Calculations on NbMo2Ru intermetallic [Ama2] with PET-OMAD-S (machine-learned potential) yield a volume of 15.5 Å³/atom.

Calculations on Cs4TlI4Cl [I4] (+0.8% strain applied along the [100] axis) with DFT-PBEsol yield a lowest optical phonon at the zone centre (negative if imaginary) of 23.04 cm⁻¹.

Calculations on SrRhGe2Si [I4mm] with DFT (r2SCAN) yield a phonon-limited resistivity at 300 K of 25.2 μΩ cm.

With DFT-PBEsol, we obtain for ScHf4Cu intermetallic [P4/mmm] (remark: without LO-TO splitting) a top optical phonon of 150 cm-1.

Calculations on B2 RuAl (+1.5% equibiaxial strain in (110), other strain components zero) with PET-MAD-S 1.6 (machine-learned potential) yield a lowest optical phonon at the zone centre (negative if imaginary) of 290.3 cm⁻¹.

Calculations on scandium aluminum silicide (ScAl2Si) [I-4m2] with OFR2 yield a density of states within about 0.2 eV of the Fermi level of 0.342 states/eV per atom and a mean Fermi velocity of 6.386 10⁵ m/s.

With DFT (r2SCAN), we obtain for SnPtO4 [I41md] (remark: without LO-TO splitting) a top optical phonon of 788 cm-1.

With HSEsol, we obtain for Ti2ZnSn intermetallic [P4/mmm] a theoretical band gap of 0.00 eV.

With hybrid DFT (HSE06), we obtain for indium aluminum phosphide (InAl2P3) [P3m1] ((0001)-plane biaxial strain: +1%) a theoretical band gap of 2.06 eV.

Calculations on MgCd2AsClI2 [Pm] with r2SCAN+SOC yield a volume of 34.8 Å³/atom.

With PBEsol+D3, we obtain for magnesium mercury telluride (Mg3HgTe4) [P-43m] (8 GPa) (remark: without LO-TO splitting) a top optical phonon of 336 cm-1.

With SCAN+rVV10, we obtain for barium hafnium selenide (BaHfSe3) [R-3c] an energy of formation of -1.83 eV/atom.

Calculations on tungsten aluminum sulfide (WAlS4) [C2/m] with DFT-PBEsol yield a volume of 17.7 Å³/atom.

Calculations on scandium yttrium aluminum oxide (Sc2YAlO6) [R-3] with DD-r2SCANH yield a theoretical smallest direct gap of 7.166 eV.

Calculations on CV2 [P-3m1] (+3% strain applied along the [0001] axis) with DFT-PBEsol yield a lowest optical phonon at the zone centre (negative if imaginary) of 224.3 cm⁻¹.

With DFT-PBEsol, we obtain for Au3NbSe2Te2 [Cmm2] a mean electron mass of 0.29 m_e.

Calculations on francium yttrium telluride (FrYTe2) [P6_3/mmc] with PET-MAD-S 1.6 (machine-learned potential) yield an elastic constant C44 of 14.15 GPa, a Poisson's ratio (Hill average) of 0.262, a longitudinal speed of sound in a polycrystal of 2.847 km/s, a transverse speed of sound in a polycrystal of 1.618 km/s and an elastic Debye temperature of 155.9 K.

With DFT-PBEsol, we obtain for Zr2Pd4HgAu [Cmmm] a volume of 16.6 Å³/atom.

Calculations on MgMoPt6 intermetallic [P4/mmm] with PET-OMAD-S (machine-learned potential) yield a lowest optical phonon at the zone centre (negative if imaginary) of 89.35 cm⁻¹.

With DFT (r2SCAN), we obtain for Zn7Sn3 intermetallic [C2/m] (remark: doubtful: it relaxed to a cell whose proportions differ from the given one's by over 8%) a theoretical band gap of 0.00 eV.

With rev-vdW-DF2, we obtain for vanadium selenide (V2Se) [P4/nmm] (constrained to the Ta2Se lattice) a density of states within about 0.2 eV of the Fermi level of 0.930 states/eV per atom.

With DFT (r2SCAN), we obtain for lithium strontium lanthanum selenide (LiSr2LaSe4) [P2/m] an energy of formation of -2.15 eV/atom.

Calculations on Sr2AuIn3 intermetallic [Cm] with PET-OMat-S (machine-learned potential) yield a volume of 28.9 Å³/atom.

With DFT-PBEsol, we obtain for gallium aluminum nitride (GaAl2N3) [I4/mmm] (20 GPa) a lowest optical phonon at the zone centre (negative if imaginary) of 218.0 cm⁻¹, a mean lattice thermal conductivity at 300 K of 51.92 W/(m K), a lattice thermal conductivity across the c axis at 300 K of 58.31 W/(m K) and a mean lattice thermal conductivity at 300 K with a single isotope of each element of 52.53 W/(m K).